αII-oxovanadium(V) phosphate, n-type conduction | HSE06+SOC | Seebeck coefficient at 600 K (doping 1e+18 per cm³) -783 μV/K | Seebeck coefficient at 600 K (doping 1e+19 per cm³) -585 μV/K | Seebeck coefficient at 600 K (doping 1e+20 per cm³) -387 μV/K | Seebeck coefficient at 600 K (doping 1e+21 per cm³) -196 μV/K
TiAl2Sr3O9 in P-3m1 | DFT-r2SCAN | rms displacement along one axis at 298 K (Sr) 0.075 Å | rms displacement along one axis at 298 K (Al) 0.060 Å | rms displacement along one axis at 298 K (Ti) 0.066 Å | rms displacement along one axis at 298 K (O) 0.077 Å
Bi2TeS2 in R3m, electrons | r2SCAN+SOC (remark: The undoped crystal's own electrons and holes change the coefficient by 10 μV/K or more up to 10¹⁹ per cm³ at 600 K and up to 10¹⁹ at 900 K, and the second set's often at heavier doping and lower temperature too. Those values hang on the gap, and on giving electrons and holes the same relaxation time. r2SCAN usually makes a gap too narrow. HSE06 gives these bands a gap of 0.31 eV) | highest power factor over relaxation time (300 K) 2.2 ×10¹⁰ W/(m K² s) | highest power factor over relaxation time (600 K) 7.0 ×10¹⁰ W/(m K² s) | highest power factor over relaxation time (900 K) 13 ×10¹⁰ W/(m K² s)
BiTaO4 (bismuth orthotantalate) in I41/a | DFT-r2SCAN | highest polar longitudinal frequency 786 cm-1